Computed values

At the r²SCAN+rVV10 level, GaN5O14 [I-4, #82] shows an average QTAIM atomic volume of Ga of 8.2 Å3, an average QTAIM atomic volume of N of 5.7 Å3 and an average QTAIM atomic volume of O of 14.5 Å3. At the r2SCAN level, Rb2MgSnF6 [Fm-3m] shows an average QTAIM atomic volume of Rb of 24.8 Å3, an average QTAIM atomic volume of Mg of 4.5 Å3, an average QTAIM atomic volume of Sn of 18.2 Å3 and an average QTAIM atomic volume of F of 15.6 Å3.